crystal & space group & theory & result \\
\hline
Ca$_{3}$Pt$_{4}$Cd$_{8}$ & Fm-3m & DFT (r2SCAN) & second-order elastic constant C$_{11}$ 105 GPa; second-order elastic constant C$_{12}$ 77.9 GPa; second-order elastic constant C$_{44}$ 42.6 GPa \\
K3GeO3(NH2) & P-1 & DFT (r2SCAN) & second-order elastic constant C$_{45}$ 3.5 GPa; second-order elastic constant C$_{46}$ -2.2 GPa; second-order elastic constant C$_{56}$ -5.4 GPa \\
TaNbFe$_{2}$B$_{2}$ & Amm2 & DFT (r2SCAN) & second-order elastic constant C$_{44}$ 120 GPa; second-order elastic constant C$_{55}$ 127 GPa; second-order elastic constant C$_{66}$ 220 GPa \\
SrSb$_{2}$F$_{12}$ & C2 & r²SCAN+rVV10 & second-order elastic constant C$_{44}$ 8.7 GPa; second-order elastic constant C$_{55}$ 13.4 GPa; second-order elastic constant C$_{66}$ 4.6 GPa; second-order elastic constant C$_{15}$ 5.4 GPa; second-order elastic constant C$_{25}$ -5.6 GPa; second-order elastic constant C$_{35}$ -0.3 GPa \\
Sc3Pd4Sn & P4/mmm & DFT (r2SCAN) & second-order elastic constant C$_{11}$ 189 GPa; second-order elastic constant C$_{12}$ 77.3 GPa; second-order elastic constant C$_{13}$ 112 GPa; second-order elastic constant C$_{33}$ 147 GPa; second-order elastic constant C$_{44}$ 46.0 GPa; second-order elastic constant C$_{66}$ 16.3 GPa \\
CeH2CP2O6 & C2/m & r²SCAN+U & second-order elastic constant C$_{46}$ 5.1 GPa \\
C$_{5}$H$_{3}$N$_{2}$S$_{2}$ & P2$_{1}$ & r²SCAN+rVV10 & second-order elastic constant C$_{46}$ 0.9 GPa \\
Ce$_{2}$Mo$_{2}$C$_{3}$ & C2/m & DFT (r2SCAN) & second-order elastic constant C$_{44}$ 93.7 GPa; second-order elastic constant C$_{55}$ 99.5 GPa; second-order elastic constant C$_{66}$ 97.0 GPa; second-order elastic constant C$_{15}$ 15.1 GPa; second-order elastic constant C$_{25}$ -8.1 GPa; second-order elastic constant C$_{35}$ 22.9 GPa \\
Na8HfP4 & Fd-3m & DFT (r2SCAN) & second-order elastic constant C$_{11}$ 44.8 GPa; second-order elastic constant C$_{12}$ 21.6 GPa; second-order elastic constant C$_{44}$ 18.3 GPa \\
ScW$_{3}$B$_{4}$ & Pmm2 & DFT (r2SCAN) & second-order elastic constant C$_{44}$ 233 GPa; second-order elastic constant C$_{55}$ 219 GPa; second-order elastic constant C$_{66}$ 250 GPa \\
MnAgZn$_{6}$ & P4/mmm & DFT (r2SCAN) & second-order elastic constant C$_{11}$ 145 GPa; second-order elastic constant C$_{12}$ 56.8 GPa; second-order elastic constant C$_{13}$ 93.2 GPa; second-order elastic constant C$_{33}$ 111 GPa; second-order elastic constant C$_{44}$ 58.9 GPa; second-order elastic constant C$_{66}$ 39.5 GPa \\
Sc$_{5}$CuZn$_{4}$ & P4/mmm & DFT (r2SCAN) & second-order elastic constant C$_{11}$ 128 GPa; second-order elastic constant C$_{12}$ 61.7 GPa; second-order elastic constant C$_{13}$ 65.7 GPa; second-order elastic constant C$_{33}$ 123 GPa; second-order elastic constant C$_{44}$ 70.3 GPa; second-order elastic constant C$_{66}$ 70.8 GPa \\